First-principles data

1. SH⁺ + WF₅ + 2e⁻ fragmentation channel of gas-phase WF₅(SH) under electron impact: CCSD(T)//ωB97X-D3(BJ) (remark: not checked against measurements; some of this molecule's thresholds have a large triples correction) 0 K thermochemical limit for the reaction 12.67 eV